| Crystal | Symmetry | System | Theory | Remark | Result |
|---|---|---|---|---|---|
| RhGe₂ | Fm3̄m, cubic | - | r2SCAN | - | density of states N(E) averaged over approximately E_F ± 0.2 eV 0.374 states/eV per atom; mean magnitude of the group velocity on the Fermi surface 7.845 10⁵ m/s |
| TaAlW6 | P4/mmm | - | LAK | doubtful | density of states N(E) averaged over approximately E_F ± 0.2 eV 0.662 states/eV per atom |
| SnAu₂Sb₂ | R3̄m, rhombohedral | - | rSCAN | - | density of states N(E) averaged over approximately E_F ± 0.2 eV 0.451 states/eV per atom |
| AgAuMg₂ | P4/mmm, tetragonal | - | r2SCAN | - | density of states N(E) averaged over approximately E_F ± 0.2 eV 0.267 states/eV per atom; mean magnitude of the group velocity on the Fermi surface 12.42 10⁵ m/s; direction-averaged ω_p 8.335 eV; Drude plasma energy ħω_p along the c axis 8.309 eV; ρ × λ (directional average) 9.544 10⁻¹⁶ Ω m²; ρλ perpendicular to the c-axis 9.619 10⁻¹⁶ Ω m² |
| TiNbTa | Imma, orthorhombic | - | r2SCAN | - | density of states N(E) averaged over approximately E_F ± 0.2 eV 1.343 states/eV per atom; G_VRH 39.11 GPa; polycrystalline Young's modulus (Hill) 108.7 GPa; ν_H 0.389; longitudinal sound velocity v_l (polycrystalline) 4.632 km/s; isotropic aggregate V_S 1.974 km/s |
| VRu2Si | Fm-3m | at 10 GPa | vdW-DF-cx | not the ground state | density of states N(E) averaged over approximately E_F ± 0.2 eV 0.872 states/eV per atom; mean magnitude of the group velocity on the Fermi surface 2.023 10⁵ m/s; spin polarization ratio near the Fermi energy 63.63 %; largest local spin magnetic moment μ_spin 0.701 Bohr magnetons |
| WO₂ | Fm3̄m, cubic | under biaxial strain of -1% in the (001) plane | HSE06 | - | density of states N(E) averaged over approximately E_F ± 0.2 eV 0.460 states/eV per atom; mean magnitude of the group velocity on the Fermi surface 2.588 10⁵ m/s; strain energy per atom -46.77 meV per atom; mean in-plane stress (negative in compression) 8.470 GPa |
| MoTiSi₃C₅ | P3m1, trigonal | ε_biax = +2% in the (0001) plane, all other strains zero | WC | - | density of states N(E) averaged over approximately E_F ± 0.2 eV 0.311 states/eV per atom |
| C40 NbSi₂ | P6₄22, hexagonal | - | PBEsol | - | density of states N(E) averaged over approximately E_F ± 0.2 eV 0.388 states/eV per atom |
| Ag3Cd | Pm-3m | - | OFR2 | - | density of states N(E) averaged over approximately E_F ± 0.2 eV 0.267 states/eV per atom; mean magnitude of the group velocity on the Fermi surface 12.83 10⁵ m/s |
| TiCoRuCu | F-43m | - | HSE06 | - | density of states N(E) averaged over approximately E_F ± 0.2 eV 0.336 states/eV per atom; spin polarization ratio near the Fermi energy -38.21 %; largest local spin magnetic moment μ_spin 1.904 Bohr magnetons |
| Ru₂BaSb₂ | I4/mmm, tetragonal | - | WC+SOC | - | density of states N(E) averaged over approximately E_F ± 0.2 eV 0.384 states/eV per atom |
| CeAu2Cd | Fm-3m | - | LDA | doubtful: the average over energy may be far from the value at the Fermi level itself, and can even change the other way | density of states N(E) averaged over approximately E_F ± 0.2 eV 2.127 states/eV per atom |
| AlNiCo₂ | P4/mmm, tetragonal | pressure: 3 GPa | r2SCAN | - | density of states N(E) averaged over approximately E_F ± 0.2 eV 0.641 states/eV per atom; mean magnitude of the group velocity on the Fermi surface 2.582 10⁵ m/s; spin polarization ratio near the Fermi energy -65.31 %; largest local spin magnetic moment μ_spin 1.668 Bohr magnetons |
| WHf | P2₁/m, monoclinic | - | HSE06 | - | density of states N(E) averaged over approximately E_F ± 0.2 eV 0.732 states/eV per atom; mean magnitude of the group velocity on the Fermi surface 4.423 10⁵ m/s |
| ScAg2In4 | P4/mmm | - | HISS | - | density of states N(E) averaged over approximately E_F ± 0.2 eV 0.300 states/eV per atom |
| Zr3Ir2RhAl3 | P-62m | - | r2SCAN | - | density of states N(E) averaged over approximately E_F ± 0.2 eV 0.496 states/eV per atom |
| Nb₂TiCN₂ | I4/mmm, tetragonal | - | r2SCAN | - | density of states N(E) averaged over approximately E_F ± 0.2 eV 0.332 states/eV per atom |
| MoW₂Si₆ | Fmmm, orthorhombic | - | PBEsol | - | density of states N(E) averaged over approximately E_F ± 0.2 eV 0.080 states/eV per atom; G_VRH 197.6 GPa; polycrystalline Young's modulus (Hill) 460.0 GPa; ν_H 0.164; longitudinal sound velocity v_l (polycrystalline) 7.497 km/s; isotropic aggregate V_S 4.752 km/s |
| GaHfCo₂ | P4/mmm, tetragonal | ε_biax = +3% in the (001) plane, all other strains zero | WC | - | density of states N(E) averaged over approximately E_F ± 0.2 eV 0.912 states/eV per atom; mean magnitude of the group velocity on the Fermi surface 2.449 10⁵ m/s |
| PtRu₃Y₂ | R3̄m, rhombohedral | - | PBEsol | - | density of states N(E) averaged over approximately E_F ± 0.2 eV 0.737 states/eV per atom; G_VRH 66.74 GPa; polycrystalline Young's modulus (Hill) 178.8 GPa; C11 279.4 GPa; C12 175.5 GPa; C13 118.0 GPa |
| TaNbN2 | Pmma | - | HSE06 | - | density of states N(E) averaged over approximately E_F ± 0.2 eV 0.122 states/eV per atom |
| Sn₂AsI | R3̄m, rhombohedral | using the Pb₂AsI cell parameters | r2SCAN | - | density of states N(E) averaged over approximately E_F ± 0.2 eV 0.082 states/eV per atom |
| MoReB₂ | Amm2, orthorhombic | - | HSEsol | - | density of states N(E) averaged over approximately E_F ± 0.2 eV 0.344 states/eV per atom; mean magnitude of the group velocity on the Fermi surface 7.638 10⁵ m/s |
| Ag6InSn | P-6m2 | - | LDA | - | density of states N(E) averaged over approximately E_F ± 0.2 eV 0.288 states/eV per atom |
| NbO | Pm3̄m, cubic | under biaxial strain of +1% in the (110) plane | r2SCAN | - | density of states N(E) averaged over approximately E_F ± 0.2 eV 0.341 states/eV per atom; strain energy per atom 3.804 meV per atom; mean in-plane stress (negative in compression) 4.817 GPa |
| ordered Sn₀.₅Ge₀.₅ | Pmma, orthorhombic | - | r2SCAN+SOC | - | density of states N(E) averaged over approximately E_F ± 0.2 eV 0.062 states/eV per atom |
| Ni3In | Pm-3m | - | HISS | - | density of states N(E) averaged over approximately E_F ± 0.2 eV 0.297 states/eV per atom; spin polarization ratio near the Fermi energy -1.39 %; largest local spin magnetic moment μ_spin 0.571 Bohr magnetons |
| Au₂Pt₂Mo | P3̄m1, trigonal | under uniaxial strain of +2% in the [11̄00] direction | SCAN | - | density of states N(E) averaged over approximately E_F ± 0.2 eV 0.789 states/eV per atom |
| Ca2PtCu3 | R-3m | - | HSE06 | - | density of states N(E) averaged over approximately E_F ± 0.2 eV 0.318 states/eV per atom |
| RuIr₂ | Immm, orthorhombic | - | LDA | - | density of states N(E) averaged over approximately E_F ± 0.2 eV 0.827 states/eV per atom; mean magnitude of the group velocity on the Fermi surface 6.182 10⁵ m/s |
| AgNiTe | P4/nmm, tetragonal | using the NiCuTe cell parameters | HISS | - | density of states N(E) averaged over approximately E_F ± 0.2 eV 0.270 states/eV per atom |